First-principles data

We ran HSE06 on the Rb2CuCl2Br2(001) surface [Cmce] (3.6 Å thick layer) and found that its largest spin moment on one atom is 0.574 μB.
When the ScNbRuRh(110) surface [F-43m] (13.4 Å thick layer) is calculated with vdW-DF-cx (remark: doubtful), the density of states within about 0.2 eV of the Fermi level is 0.793 states/eV per atom.